Simulation summary

According to r²SCAN+U shifted to the HSE06 gap, BaNiCo3O8 (space group R-3m) has a zero-frequency electronic refractive index of 2.79, a high-frequency relative permittivity of 7.81, a refractive index at a wavelength of 589 nm of 2.19, a static electronic birefringence of 0.931, a Δn(589 nm) of 0.028 and a direct optical absorption onset E_onset at 1 μm⁻¹ of 1.18 eV.

At the r²SCAN+rVV10 shifted to the HSE06 gap level, KCdBr2F (space group P21/m) shows a zero-frequency electronic refractive index of 1.75, a high-frequency relative permittivity of 3.05, a refractive index at a wavelength of 589 nm of 1.78, a static electronic birefringence of 0.063, a Δn(589 nm) of 0.071 and an Abbe number of 30.